Simulation summary

formula; symmetry; functional; result
MgCdZn₃Te₅; R3m, rhombohedral; SevenNet-0 (machine-learned potential); "C44 11.14 GPa; Voigt-Reuss-Hill Poisson ratio ν_VRH 0.350; longitudinal sound velocity v_l (polycrystalline) 3.361 km s⁻¹; transverse sound velocity v_t of the polycrystalline aggregate 1.616 km s⁻¹; Debye temperature Θ_D from the average sound velocity 170.7 K"
Ca₅Bi₂O₂; P4/mmm, tetragonal; MACE-MPA-0 (machine-learned potential); "C44 32.16 GPa; maximum phonon frequency at Γ (simulation cell) 386.2 cm-1; Voigt-Reuss-Hill Poisson ratio ν_VRH 0.235; longitudinal sound velocity v_l (polycrystalline) 4.156 km s⁻¹; transverse sound velocity v_t of the polycrystalline aggregate 2.447 km s⁻¹; Debye temperature Θ_D from the average sound velocity 275.8 K"
Ti₃VCN₃; R3m, rhombohedral; PET-MAD-S 1.6 (machine-learned potential); "C44 184.7 GPa; Voigt-Reuss-Hill Poisson ratio ν_VRH 0.251; longitudinal sound velocity v_l (polycrystalline) 9.209 km s⁻¹; transverse sound velocity v_t of the polycrystalline aggregate 5.311 km s⁻¹; Debye temperature Θ_D from the average sound velocity 830.6 K"
La2AuSi3; P-6m2; PET-OMat-S (machine-learned potential); "C44 53.15 GPa; Voigt-Reuss-Hill Poisson ratio ν_VRH 0.293; longitudinal sound velocity v_l (polycrystalline) 4.452 km s⁻¹; transverse sound velocity v_t of the polycrystalline aggregate 2.409 km s⁻¹; Debye temperature Θ_D from the average sound velocity 283.0 K"
Ba₂Al₇Si; P4̄m2, tetragonal; PET-OMat-S (machine-learned potential); "C44 31.56 GPa; Voigt-Reuss-Hill Poisson ratio ν_VRH 0.289; longitudinal sound velocity v_l (polycrystalline) 4.973 km s⁻¹; transverse sound velocity v_t of the polycrystalline aggregate 2.710 km s⁻¹; Debye temperature Θ_D from the average sound velocity 314.4 K"
Fr₂TlInI₆; Fm3̄m, cubic; GGA-PBEsol; "C44 2.67 GPa; Voigt-Reuss-Hill Poisson ratio ν_VRH 0.346; longitudinal sound velocity v_l (polycrystalline) 2.020 km s⁻¹; transverse sound velocity v_t of the polycrystalline aggregate 0.979 km s⁻¹; Debye temperature Θ_D from the average sound velocity 91.46 K"
Ga₄PAsSb₂; P4̄m2, tetragonal; SevenNet-l3i5 (machine-learned potential); "C44 32.38 GPa; Voigt-Reuss-Hill Poisson ratio ν_VRH 0.285; calculated Vickers hardness (empirical relation) 4.131 GPa; longitudinal sound velocity v_l (polycrystalline) 4.232 km s⁻¹; transverse sound velocity v_t of the polycrystalline aggregate 2.322 km s⁻¹; Debye temperature Θ_D from the average sound velocity 261.1 K"
Cs4TeSe; P4/mmm; PET-OMAD-S (machine-learned potential); "C44 3.47 GPa; Voigt-Reuss-Hill Poisson ratio ν_VRH 0.351; longitudinal sound velocity v_l (polycrystalline) 2.110 km s⁻¹; transverse sound velocity v_t of the polycrystalline aggregate 1.011 km s⁻¹; Debye temperature Θ_D from the average sound velocity 90.87 K"
YScIn₂N₄; P4/mmm, tetragonal; PET-OMat-S (machine-learned potential); "C44 107.0 GPa; Voigt-Reuss-Hill Poisson ratio ν_VRH 0.232; longitudinal sound velocity v_l (polycrystalline) 6.675 km s⁻¹; transverse sound velocity v_t of the polycrystalline aggregate 3.945 km s⁻¹; Debye temperature Θ_D from the average sound velocity 550.3 K"
V₂CuC; R3̄m, rhombohedral; PET-OMat-S (machine-learned potential); "C44 80.41 GPa; Voigt-Reuss-Hill Poisson ratio ν_VRH 0.265; longitudinal sound velocity v_l (polycrystalline) 6.582 km s⁻¹; transverse sound velocity v_t of the polycrystalline aggregate 3.720 km s⁻¹; Debye temperature Θ_D from the average sound velocity 544.7 K"
HfTi₄MoN₆; P4/mmm, tetragonal; PET-OMAD-S (machine-learned potential); "C44 73.52 GPa; Voigt-Reuss-Hill Poisson ratio ν_VRH 0.298; longitudinal sound velocity v_l (polycrystalline) 7.397 km s⁻¹; transverse sound velocity v_t of the polycrystalline aggregate 3.965 km s⁻¹; Debye temperature Θ_D from the average sound velocity 616.2 K"
Mg₂Zn₅S₇; R3m, rhombohedral; MACE-MPA-0 (machine-learned potential); "C44 21.26 GPa; Voigt-Reuss-Hill Poisson ratio ν_VRH 0.324; longitudinal sound velocity v_l (polycrystalline) 5.455 km s⁻¹; transverse sound velocity v_t of the polycrystalline aggregate 2.781 km s⁻¹; Debye temperature Θ_D from the average sound velocity 335.9 K"